RPBE//rev-vdW-DF2 predicts that the reaction BCl3* → BCl2* + Cl* on Mo(321) precovered with 23.4 B per nm² (1.11 nm² cell) (remark: the surface itself rearranges; the layer rearranges into a lower form than its reference; the layer has a lower arrangement that the search missed; the saddle has no imaginary mode on a rigid slab; counts from the reactant's rearranged layer) has a reverse activation barrier from the separately adsorbed products of 0.57 eV.